Ca5SnTe6 [P-3m1] by HSE06+D3 → volume per atom 31 Å^3/atom
trigonal V₂Hg₂C [P3̄m1, #164], (0001) slab by DFT (r2SCAN) → work function φ 4.6 eV
rhombohedral Sb₄Te₃ [R3̄m, #166] by r2SCAN+rVV10 → volume per atom 32 Å^3/atom
orthorhombic Ta [Pnma, #62] by DFT (r2SCAN) → shear modulus μ 54 GPa, modulus of elasticity 148 GPa [measured: Ta (Im-3m): Young's modulus = 186 GPa (wire); Ta (bcc, Im-3m): shear modulus = 69.2 GPa]
trigonal Li₃YN₂ [P3̄m1, #164] by DFT (r2SCAN) → computed energy band gap 2.0 eV
rhombohedral Y₆ZrN₆F₂ [R3̄m, #166] by r2SCAN+rVV10 → enthalpy of formation -2.4 eV/atom
monoclinic MgGa₂Te₄ [Pc, #7] by DFT (r2SCAN) → density ρ 4.89 g/cc, formation energy ΔEcp relative to the most competing phases 5 meV/atom, cohesive energy per atom 2.95 eV/atom
orthorhombic Cs₂MgHg₂Te₄ [Ibam, #72], (001) slab by DFT (r2SCAN) → E_surf 0.2 J/m2
LiTaTeO6 [P42nm], (001) surface by DFT (r2SCAN) (remark: may be polar) → E_surf 1.5 J/m2
orthorhombic GdTiO₃ by hybrid DFT (HSE06) → maximum on-site magnetic moment 6.86 μ_B, μ_0M_s 1.19 T, energetic preference for ferromagnetism over the lowest-lying alternative ordering -15 meV per magnetic atom [measured: saturation moment per atom = 1.16 μB (at high field, magnetization)]
cubic BaSrRhTaO₆ [F4̄3m, #216] by DFT (r2SCAN) → density ρ 7.76 g/cc, formation energy ΔEcp relative to the most competing phases 19 meV/atom, cohesive energy per atom 6.16 eV/atom
La3ThO6I [Cmcm] by DFT (r2SCAN) → weighted surface energy γ̄ (Wulff shape) 0.46 J/m2, dominant facet family's share of the equilibrium crystal shape (ECS) area 60 %, degree of flatness of the equilibrium particle shape 1.48, elongation of the Wulff shape 1.62, sphericity (Wulff construction) 0.80, formation energy of a 5 nm nanoparticle -3.521 eV/atom